DFT results

| Crystal | Case | Method | Remark | Result |
|---|---|---|---|---|
| wurtzite AlN alloyed with Ca and Ti at 16.7% and 16.7% of the cation sites, respectively | (0001) film at -3% biaxial strain, one quasi-random Al32Ca8Ti8N48 cell, uniform polarization reversal through the layered hexagonal structure | DFT-r2SCAN | the same calculation in r2SCAN+rVV10 missed its lab check; real films switch at far lower fields | intrinsic switching field from the maximum slope of the energy path, forward 53.3 MV/cm; theoretical intrinsic coercivity from the steepest slope of the polarization-reversal path, backward 54.8 MV/cm |
| (0001) surface of ruthenium with every fcc hollow occupied by one hydrogen atom | surface Ru atom (bonded to 2 H and 9 Ru, and to C of the adsorbate; 0.1 Å above the adsorbate-free surface's top heavy atom; one of 3 alike) beside intact adsorbed CF, coverage 0.99 per nm² | PBEsol ΔSCF on r²SCAN+rVV10 geometries | its lab check passed, but had no case like this; at best metastable, as a reacted form is lower; a bond of the surface opens | Ru 3d5/2 BE (vs. EF, one-point calibration to experiment) 279.78 eV; Ru 3d5/2 core-level shift with respect to the substrate line -0.21 eV |